Computed values

| formula | space group | system | functional | remark | surface energy [J/m²] |
|---|---|---|---|---|---|
| Ba$_8$P$_5$H | I$\bar{4}$ | (112)-oriented surface | r2SCAN+rVV10 | may be polar | 0.64 |